Simulation summary

Task: estimate the hybrid DFT (HSE06) result for K3Br2ClF6 in C2/m.
Answer: formation energy referenced to the R-3m phases of KClF2 and KBrF2 0.737 meV per atom

Q: What does HISS give for LiC2O2 in No. 12 (-1% biaxial strain in the (010) plane)?
A: The lowest optical phonon frequency at Γ (imaginary shown as negative) is 90.24 cm^-1.

Task: estimate the r2SCAN+rVV10 result for Y2Sc2AlN5 in No. 166.
Answer: volume 12 A^3/atom

Task: estimate the rVV10 result for In2ZrBr6 in No. 164.
Answer: formation energy -1.4 eV atom⁻¹

Task: estimate the HSEsol result for MgCu2Al3 in P4/mmm.
Answer: calculated energy band gap 0.0 eV

Task: estimate the DFT-PBEsol result for PNO in No. 24.
Answer: lowest optical phonon frequency at Γ (imaginary shown as negative) 214.9 cm^-1, mean electronic dielectric constant ε∞ 3.214 and polarization-averaged long-wavelength refractive index 1.793

Task: estimate the r2SCAN+D3(BJ)-ATM result for Ca2PtO4 in Cmmm.
Answer: lowest optical phonon frequency at Γ (imaginary shown as negative) 120.0 cm^-1, mean electronic dielectric constant ε∞ 4.119 and polarization-averaged long-wavelength refractive index 2.030

Q: What does DFT (r2SCAN) give for HfSnPtSe3S3 in No. 1 (remark: doubtful: it includes the strain energy of another functional's geometry)?
A: The formation energy referenced to the P312 phases of HfSnPtS6 and HfSnPtSe6 is -0.568 meV per atom.

Task: estimate the MACE-MPA-0+D3(BJ) (machine-learned potential) result for Cd3ZnS3Te in Pm (+1% biaxial strain in the (010) plane) (remark: without LO-TO splitting).
Answer: top zone-centre optical mode 280 cm^-1

Task: estimate the SevenNet-0 (machine-learned potential) result for Sr8RuIr3 in No. 221 (+1% uniaxial strain along [111]).
Answer: volume 33 A^3/atom

Q: What does hybrid DFT (HSE06) give for Mg3YAu4 in No. 123 (remark: doubtful: it includes the strain energy of another functional's geometry)?
A: The formation energy is -0.7 eV atom⁻¹.

Task: estimate the evGW0@r2SCAN result for In2C3N6 in No. 12 (on the lattice of Y2C3N6).
Answer: calculated direct gap Eg,dir 1.976 eV

Task: estimate the DFT (r2SCAN) result for MgYIr2Ga2 in No. 164 (-2% biaxial strain in the (0001) plane).
Answer: lowest optical phonon frequency at Γ (imaginary shown as negative) 72.54 cm^-1

Q: What does DFT (r2SCAN) give for InSb (at 2 GPa)?
A: The lattice parameter a is 6.466 Å, the crystal density is 5.812 g/cc, the mean NN distance is 2.800 Å, the min. In–1NN distance is 2.800 Å, the longest In bond length in the first coordination shell is 2.800 Å and the (V − V0)/V0 is -4.151 %.
In experiments on InSb (cubic, F-43m) at ambient pressure, a = 6.479 Å and the density is 5.789 g/cm³ (single crystal, 298 K).

Q: What does B3LYP give for CaB2O4 in Cccm?
A: The calculated energy band gap is 7.5 eV.

Q: What does DFT (r2SCAN) give for pyrite-type GeN2 in Pa-3?
A: The lowest optical phonon frequency at Γ (imaginary shown as negative) is 222.6 cm^-1, the average κL at 300 K is 78.88 W m⁻¹ K⁻¹ and the isotropic average of the lattice thermal conductivity tensor at 300 K in the absence of isotopic disorder is 88.17 W m⁻¹ K⁻¹.